Calculated properties

## transition state of the gas-phase ligand exchange MoO2(acac)2 + Al(CH3)3 → MoO2(acac)(CH3) + Al(acac)(CH3)2, singlet path; acac: acetylacetonate
ωB97X-D3(BJ) results
forming Al–O bond length: 1.92 Å
Mayer bond order between the bond-forming Al and O atoms: 0.54

## an intermediate of the gas-phase ligand exchange Rh(acac)(cod) + AlI3 → Rh(cod)I + Al(acac)I2, singlet, with both the old and the new bonds; acac: acetylacetonate, cod: 1,5-cyclooctadiene
ωB97X-D3(BJ) results
r(Al–O) for the bond made in the reaction: 1.76 Å
Mayer bond order of the Al–O bond formed in the reaction: 0.84